DFT results

At the r²SCAN+rVV10 shifted to the HSE06 gap level, Tl3Ce2NpS6 (C2/m) shows a long-wavelength refractive index of 2.46, an ε_inf of 6.05, an index of refraction at 589 nm of 2.62, a birefringence in the long-wavelength limit of 0.069, a refractive-index anisotropy at 589 nm of 0.124 and a direct absorption edge (α = 1 μm⁻¹) of 2.51 eV.